First-principles data

WMoTe4 (Pmn21)
functional: PBE+D3(BJ)
lattice parameter along the a axis: 3.485 Å
b: 6.293 Å
c: 13.41 Å
D_calc: 8.923 g/cm3
average nearest-neighbor distance: 2.738 Å
average interlayer distance d: 6.705 Å

In2GaP2Sb (P3m1), Mg substituting for In (next to 3 P and 1 Sb), 12.5% Mg
functional: PBEsol
lattice parameter along the a axis: 4.151 Å
c: 10.51 Å
average distance from the impurity site to the 4 nearest atoms: 2.571 Å
ΔV_atom/V_atom: -1.086 %